Crystal & Theory & Separation work [J/m²] & Shortest nearest-neighbour distance across the interface [Å] & Interface dipole barrier [eV] \\
\hline
B1 MgO(100) on a cubic GaSb(110) substrate & r²SCAN+rVV10 & 0.274 & 3.25 & -0.278 \\